Computed values

a-TiO2 with an OH site density of 4.1 sites/nm², reaction MoCl5 → MoCl4* + Cl* at a full inhibitor layer of acetylacetone (enol) (bound by Hacac + OH* → C5H7O2* + H2O; 2.0 per nm²), less one molecule per cell,, cell footprint 1.46 nm² by r2SCAN+rVV10 (remark: not checked against measurements; from a constrained structure, not a true saddle; one patch of a glass that a learned potential made; the true top may be higher) → apparent barrier (transition state vs. separated reactants) -0.62 eV, E_a from the adsorbed state 0.58 eV, inhibitor-induced shift in transition-state energy (inhibited minus uninhibited surface, each at its best site) 0.79 eV
methylated amorphous SiO2 with 2.8 × 10¹⁴ Si-CH3/cm² and 1.4 × 10¹⁴ OH/cm² (SiOCH model), reaction [C4H10O3P]* + Ru(PhEt)(Et-chd) → [C4H10O3P]Ru(PhEt)* + Et-chd (Ru(PhEt)(Et-chd) = (1-ethyl-1,4-cyclohexadiene)(ethylbenzene)ruthenium) at a full inhibitor layer of butylphosphonic acid (bound by BuPO3H2 + OH* → PC4H10O3* + H2O; 0.7 per nm²), cell footprint 1.45 nm² by rev-vdW-DF2//r2SCAN+rVV10 (remark: not checked against measurements; from a constrained structure, not a true saddle; one patch of a glass that a learned potential made; the constraint may raise the top; the products lie above the transition state; the slab may have a lower form) → apparent barrier (transition state vs. separated reactants) 2.06 eV
Ru(0001) (clean surface), reaction Ru(EtCp)2 → C14H17Ru* + H* (by C-H scission; Ru(EtCp)2 = bis(ethylcyclopentadienyl)ruthenium) at a full inhibitor layer of butanal (bound by butanal → C4H7O* + ½ H2; 3.8 per nm²), less one molecule per cell,, cell footprint 1.57 nm² by r2SCAN+rVV10 (remark: not checked against measurements; the inhibitors move aside, over an unknown barrier) → apparent barrier (transition state vs. separated reactants) -0.59 eV, E_a from the adsorbed state 0.36 eV, inhibitor-induced shift in transition-state energy (inhibited minus uninhibited surface, each at its best site) 1.70 eV, reaction energy from the separated reactants to the adsorbed products -1.37 eV
phosphosilicate glass (PSG) with P:Si = 1:8 (Si32P4O74 model), reaction P-O + H2 → P-H + H-O of one molecule with one P-O bond, one typical bond, r = 1.59 Å, θ(P–O–P) = 133°, nearest neighbors of attacked P: 4 O, of leaving O: 2 P by rev-vdW-DF2 on r2SCAN+rVV10 geometries (remark: barely checked against measurements; the glass is a bond-switching model; probably about 0.2 eV too low, to judge by coupled cluster on molecules; the highest of 2 saddles; the H passes by way of another atom; a higher saddle may lie on the way) → transition state energy E_TS (referenced to the free gas and pristine glass) 2.31 eV, barrier height from the molecule's lowest-energy configuration adjacent to the bond 2.38 eV
carbon-doped oxide (SiCOH) with one CH3 per Si (amorphous Si22C22O33H66 model), reaction Si-O + HF → Si-F + H-O of one molecule with one Si-O bond, site selected as typical, Si–O distance 1.62 Å, first shell of 3 O and 1 C for the attacked Si and 2 Si for the leaving O, Si–O–Si = 150° by rev-vdW-DF2 on r2SCAN+rVV10 geometries (remark: barely checked against measurements; the glass is a bond-switching model; probably about 0.2 eV too low, to judge by coupled cluster on molecules) → transition state energy E_TS (referenced to the free gas and pristine glass) 0.86 eV, barrier height from the molecule's lowest-energy configuration adjacent to the bond 1.31 eV
amorphous HfO2 with 6.7 OH per nm², reaction O-H* + HfCl4 → O-HfCl3* + HCl at a full inhibitor layer of trimethoxy(propyl)silane (bound by Si(nPr)(OMe)3 + H* → SiC5H13O2* + CH4O; 2.5 per nm²), 1.19 nm² cell by r2SCAN+rVV10 (remark: not checked against measurements; from a constrained structure, not a true saddle; one patch of a glass that a learned potential made; the true top may be higher) → apparent barrier (transition state vs. separated reactants) 0.47 eV, E_a from the adsorbed state 1.56 eV, inhibitor-induced shift in transition-state energy (inhibited minus uninhibited surface, each at its best site) 2.11 eV
Cu native-oxide surrogate, Cu2O(100) with 5.6 bridging OH per square nanometer, reaction [C4H9S]* + Ru(tmm)(CO)3 → [C4H9S]Ru(tmm)(CO)2* + CO (Ru(tmm)(CO)3 = tricarbonyl(trimethylenemethane)ruthenium) at a full inhibitor layer of butanethiol (bound by BuSH + OH* → C4H9S* + H2O; 5.6 per nm²), cell footprint 1.43 nm² by r2SCAN+rVV10 (remark: not checked against measurements; from a constrained structure, not a true saddle) → apparent barrier (transition state vs. separated reactants) 5.63 eV, E_a from the adsorbed state 6.01 eV
a-Al2O3 with an OH site density of 7.2 sites/nm², reaction MoF6 → MoF5* + F* at a full inhibitor layer of bis(dimethylamino)dimethylsilane (bound by SiMe2(NMe2)2 + H* → SiC4H12N* + C2H7N; 1.8 per nm²), cell footprint 1.11 nm² by optB88-vdW//r2SCAN+rVV10 (remark: not checked against measurements; from a constrained structure, not a true saddle; one patch of a glass that a learned potential made; other bonds change too; the slab has a lower form; the top may be a constrained point on the way into the layer) → apparent barrier (transition state vs. separated reactants) -0.42 eV, inhibitor-induced shift in transition-state energy (inhibited minus uninhibited surface, each at its best site) 1.21 eV